DFT results

[r2SCAN with semicore states] amorphous Ga-Zn mixed oxide with a molar Ga-to-Zn ratio of 1:5, Zn atom (bonded to 3 O at 1.86 to 2.02 Å), defect-free quenched configuration #4 (remark: such values missed their lab check; a learned potential made the glass; the sign means little, as η is near 1): ⁶⁷Zn quadrupolar coupling constant C_Q = -42.7 MHz
[r2SCAN with semicore states] amorphous In-Zn mixed oxide with a molar In-to-Zn ratio of 1:2, Zn atom (bonded to 4 O at 1.97 to 2.07 Å), defect-free quenched configuration #3 (remark: such values missed their lab check; a learned potential made the glass): ⁶⁷Zn quadrupolar coupling constant C_Q = 20.5 MHz